Computed values

compound & case & theory & remark & ΔE$_{B}$(N 1s) referenced to the mean of 3 N atoms bonded to 2 C and Zr in gas-phase CpZr(NMe2)3 [eV] & initial-state part of the N 1s shift (relative to N bonded to 2 C and Zr in gaseous ZrCp(NMe2)3, a mean over 3 such atoms) [eV] & final-state (screening) part of the N 1s shift (relative to N bonded to 2 C and Zr in gaseous ZrCp(NMe2)3, a mean over 3 such atoms) [eV] \\
\hline
hydroxylated monoclinic HfO2(-111), with 2.3 terminal OH, 2.3 bridging OH and 2.3 H2O per nm² & N atom (in C9H17N2Zr; bonded to 2 C and Zr; N-C 1.44 Å, N-Zr 2.08 Å) of the adsorbed product of the step O-H* + ZrCp(NMe2)3 → O-Zr(C5H5)(NMe2)2* + HNMe2, coverage 0.76 per nm² & r2SCAN ΔSCF on r2SCAN+rVV10 geometries & not checked against measurements; the product may have lower forms & -0.51 & 0.38 & -0.89 \\